First-principles data

Q: What does r2SCAN+D3(BJ) give for AgGaSe2 (space group Ibam)?
A: The hole effective mass mh* harmonically averaged over directions is 0.742 m_0.

Task: estimate the PBEsol result for Ti3W3Al2C4 (space group P3m1).
Answer: heat of formation -0.56 eV atom⁻¹

Q: What does MACE-MPA-0 (machine-learned potential) give for gamma-TiAl (-0.5% uniaxial strain along [001])?
A: The strain energy Es is 0.122 meV/atom and the uniaxial stress (tension positive) is -0.482 GPa.

Q: What does PET-OMat-S (machine-learned potential) give for Li2Cu2CrTe4 (space group C2/m)?
A: The heat of formation is -0.39 eV atom⁻¹.

Q: What does HSE06 give for Ti4VN4 (space group I4/m)?
A: The computed band gap is 0.00 eV.

Q: What does r2SCAN+D3(BJ) give for SiH8 (space group I-4m2) (at 0.5 GPa)?
A: The mean atomic volume is 10.0 Å3/atom.

Task: estimate the LDA result for PdTe6Br2 (space group P-1).
Answer: mean density of states in a window of roughly ±0.2 eV centred on EF 0.278 states/eV per atom

Measurements on Fe3N (P6322) find a saturation moment per atom of 1.5 μB (ε).
Q: What does PBEsol give for epsilon-Fe3N?
A: The magnetic moment is 1.45 μ_B/atom.

Task: estimate the MACE-MPA-0 (machine-learned potential) result for Co2CuPtTi2Si6 (space group Pm) (remark: doubtful: the cell's symmetry or starting geometry may have kept it from a lower structure).
Answer: mean atomic volume 15.1 Å3/atom

Task: estimate the BLYP result for La3NiAl3Ge2 (space group P-62m) (remark: doubtful: it includes the strain energy of another functional's geometry).
Answer: heat of formation -0.61 eV atom⁻¹

Q: What does N12 give for Pb4SnS3Se2 (space group I4/mmm)?
A: The VRH shear modulus G is 29.40 GPa, the polycrystalline Young's modulus (Hill) is 74.11 GPa, the elastic tensor component C11 is 90.71 GPa, the elastic tensor component C12 is 51.48 GPa and the elastic tensor component C13 is 14.61 GPa.

Q: What does LAK give for Fe6GaCd (space group P4/mmm)?
A: The magnetic moment is 1.96 μ_B/atom.